compound	system	method	remark	result
amorphous InGaZnO_x (In/Ga/Zn molar ratio 4/2/3)	Zn atom (bonded to 4 O; 2.72 Å from the defect) at an O vacancy (charge +2; the missing O was bonded to 1 In, 1 Ga and 1 Zn; nearest metals In at 2.3 Å, Zn at 2.7 Å, Zn at 2.7 Å, Ga at 3.2 Å and Ga at 3.4 Å)	DFT (r2SCAN)	such values missed their lab check; a learned potential made the glass; includes a lasting rearrangement of the glass	C_Q (e²qQ/h) of ⁶⁷Zn -38.2 MHz; quadrupolar asymmetry 0.42
amorphous In-Zn-O with In:Zn = 1:2	Zn atom (bonded to 4 O at 1.95 to 1.96 Å), defect-free, quenched sample 3	DFT (r2SCAN)	such values missed their lab check; a learned potential made the glass	C_Q (e²qQ/h) of ⁶⁷Zn 24.8 MHz; quadrupolar asymmetry 0.24
amorphous Ga-Zn-O with Ga:Zn = 1:5	Zn atom (neighbours O at 1.93, 1.95 and 1.98 Å; H at 1.67 Å; nearest metal Zn at 2.55 Å; 1.67 Å from the defect) at an O vacancy holding one H (charge +1; as H on metal; the missing O was bonded to 5 Zn; nearest metals Zn at 2.1 Å, Zn at 2.1 Å, Zn at 2.4 Å, Zn at 2.4 Å and Zn at 2.8 Å)	HSE06 on r2SCAN geometries	such values missed their lab check; a learned potential made the glass	C_Q (e²qQ/h) of ⁶⁷Zn 20.7 MHz; quadrupolar asymmetry 0.54
amorphous Ga-Zn oxide (Ga:Zn = 2:1)	Zn atom (bonded to 4 O at 1.88 to 2.01 Å), defect-free, quenched sample 7	HSE06 on r2SCAN geometries	such values missed their lab check; a learned potential made the glass	C_Q (e²qQ/h) of ⁶⁷Zn -28.7 MHz
amorphous InGaZnO_x (In/Ga/Zn molar ratio 1/1/2)	Zn atom (with a share of the trapped electrons; neighbours O at 1.96, 1.96 and 2.19 Å; nearest metal Ga at 2.51 Å; 1.58 Å from the defect) at an O vacancy holding one H (charge -1; as H on metal; the missing O was bonded to 1 Ga and 2 Zn; nearest metals Zn at 1.6 Å, Ga at 1.7 Å, Zn at 2.1 Å, Zn at 3.2 Å and Ga at 3.3 Å)	DFT (r2SCAN)	such values missed their lab check; a learned potential made the glass; it may ionize in a larger cell; metals trap two of the electrons, and in HSE06 such forms are almost never as stable as charge +1	C_Q (e²qQ/h) of ⁶⁷Zn 20.9 MHz; quadrupolar asymmetry 0.20
amorphous Ga-Zn-O with Ga:Zn = 1:2	Zn atom (bonded to 4 O; 2.60 Å from the defect) at interstitial H (charge -1; as a hydroxyl; nearest metals Zn at 2.4 Å, Ga at 2.6 Å, Zn at 2.6 Å, Ga at 2.6 Å and Zn at 3.0 Å)	LAK on r2SCAN geometries	such values missed their lab check; a learned potential made the glass; metals trap two of the electrons, and in HSE06 such forms are almost never as stable as charge +1; the sign means little, as η is near 1	C_Q (e²qQ/h) of ⁶⁷Zn -10.3 MHz
amorphous InGaZnO_x (In/Ga/Zn molar ratio 1/3/2)	Zn atom (bonded to 5 O; 3.77 Å from the defect) at an O vacancy (charge +2; the missing O was bonded to 2 In, 1 Ga and 1 Zn; nearest metals Zn at 2.2 Å, In at 2.3 Å, In at 2.3 Å, Ga at 2.9 Å and Ga at 3.2 Å)	DFT (r2SCAN)	such values missed their lab check; a learned potential made the glass	C_Q (e²qQ/h) of ⁶⁷Zn 25.1 MHz; quadrupolar asymmetry 0.18
amorphous InGaZnO_x (In/Ga/Zn molar ratio 1/3/6)	Zn atom (bonded to 5 O; 3.55 Å from the defect) at interstitial H (charge -1; as a hydroxyl; nearest metals Ga at 2.5 Å, Zn at 2.7 Å, Ga at 2.8 Å, Zn at 2.9 Å and In at 2.9 Å)	HSE06 on r2SCAN geometries	such values missed their lab check; a learned potential made the glass; metals trap two of the electrons, and in HSE06 such forms are almost never as stable as charge +1; includes a lasting rearrangement of the glass	C_Q (e²qQ/h) of ⁶⁷Zn -13.7 MHz
amorphous In-Zn-O with In:Zn = 1:3	Zn atom (bonded to 4 O; 3.89 Å from the defect) at an O vacancy (charge 0; the missing O was bonded to 3 In and 1 Zn; nearest metals In at 1.8 Å, In at 2.0 Å, Zn at 2.5 Å, In at 2.7 Å and In at 3.5 Å)	LAK on r2SCAN geometries	such values missed their lab check; a learned potential made the glass; it may ionize in a larger cell	C_Q (e²qQ/h) of ⁶⁷Zn 27.3 MHz
amorphous In-Ga-Zn oxide (In:Ga:Zn = 5:1:6)	Zn atom (bonded to 4 O; 3.75 Å from the defect) at an O vacancy (charge +2; the missing O was bonded to 4 Zn; nearest metals Zn at 2.5 Å, Zn at 2.6 Å, Zn at 2.6 Å, Zn at 2.9 Å and Zn at 3.0 Å)	HSE06 on r2SCAN geometries	such values missed their lab check; a learned potential made the glass	C_Q (e²qQ/h) of ⁶⁷Zn 23.6 MHz
amorphous InGaZnO_x (In/Ga/Zn molar ratio 2/1/3)	Zn atom (bonded to 4 O; 2.49 Å from the defect) at interstitial H (charge -1; as H on metal; nearest metals Zn at 1.7 Å, Zn at 1.9 Å, Zn at 2.5 Å, Zn at 2.8 Å and Zn at 3.1 Å)	HSE06 on r2SCAN geometries	such values missed their lab check; a learned potential made the glass; usually not the lowest form at this charge; includes a lasting rearrangement of the glass	C_Q (e²qQ/h) of ⁶⁷Zn -16.5 MHz
amorphous InGaZnO_x (In/Ga/Zn molar ratio 3/2/1)	Zn atom (neighbours O at 1.83, 1.91 and 2.05 Å; nearest metal Ga at 3.13 Å; 2.4 Å from the defect) at an O vacancy (charge +2; the missing O was bonded to 2 In, 1 Ga and 1 Zn; nearest metals In at 2.3 Å, In at 2.3 Å, Ga at 2.3 Å, Zn at 2.4 Å and Ga at 3.6 Å)	LAK on r2SCAN geometries	such values missed their lab check; a learned potential made the glass; includes a lasting rearrangement of the glass; the sign means little, as η is near 1	C_Q (e²qQ/h) of ⁶⁷Zn 49.2 MHz; quadrupolar asymmetry 0.85
amorphous Ga-Zn-O with Ga:Zn = 1:1	Zn atom (bonded to 4 O; 3.53 Å from the defect) at interstitial H (charge +1; as a hydroxyl; nearest metals Ga at 2.4 Å, Ga at 2.4 Å, Zn at 2.5 Å, Zn at 2.6 Å and Zn at 2.9 Å)	DFT (r2SCAN)	such values missed their lab check; a learned potential made the glass	C_Q (e²qQ/h) of ⁶⁷Zn -19.4 MHz; quadrupolar asymmetry 0.89
InGaZnO4 in the amorphous state	Zn atom (bonded to 4 O; 3.87 Å from the defect) at an O vacancy holding two H (charge 0; as one H on metal and a hydroxyl; the missing O was bonded to 3 In; nearest metals In at 2.0 Å, In at 2.2 Å, In at 2.3 Å, Zn at 3.0 Å and In at 3.2 Å)	HSE06 on r2SCAN geometries	such values missed their lab check; a learned potential made the glass; includes a lasting rearrangement of the glass	C_Q (e²qQ/h) of ⁶⁷Zn 30.9 MHz
amorphous In-Zn-O with In:Zn = 1:5	Zn atom (bonded to 5 O; 2.77 Å from the defect) at interstitial H (charge +1; as a hydroxyl; nearest metals In at 2.5 Å, Zn at 2.5 Å, Zn at 2.6 Å, Zn at 2.8 Å and Zn at 2.8 Å)	HSE06 on r2SCAN geometries	such values missed their lab check; a learned potential made the glass; includes a lasting rearrangement of the glass	C_Q (e²qQ/h) of ⁶⁷Zn 8.3 MHz
amorphous InGaZnO_x (In/Ga/Zn molar ratio 2/3/1)	Zn atom (with a share of the trapped electrons; neighbours O at 1.90, 1.96 and 2.08 Å; nearest metal Zn at 2.62 Å; 3.04 Å from the defect) at interstitial H (charge -1; as a hydroxyl; nearest metals Ga at 2.3 Å, In at 2.8 Å, In at 2.8 Å, In at 2.9 Å and Ga at 2.9 Å)	LAK on r2SCAN geometries	such values missed their lab check; a learned potential made the glass; metals trap two of the electrons, and in HSE06 such forms are almost never as stable as charge +1; includes a lasting rearrangement of the glass	C_Q (e²qQ/h) of ⁶⁷Zn -16.3 MHz; quadrupolar asymmetry 0.81